Computed values

| compound | system | method | remark | theoretical mean energy of the majority-spin Ce f level in the gap (above the valence band edge) [eV] | theoretical bottom of the majority-spin Ce f level in the gap (above the valence band edge) [eV] | theoretical top of the majority-spin Ce f level in the gap (above the valence band edge) [eV] | filling of the majority-spin Ce f level in the gap [%] | share on Ce of the majority-spin Ce f level in the gap [%] |
|---|---|---|---|---|---|---|---|---|
| InGaZnO4 (R3m) containing 3.1×10²¹ cm⁻³ of Ce_Ga defects (25% of Ga sites) | crystalline, separate Ga and Zn layers, periodic dopants (q = 0), undoped r2SCAN cell, w/o SOC | HSE06 on r2SCAN geometries | not checked against measurements | 2.91 | 2.42 | 3.03 | 99 | 89 |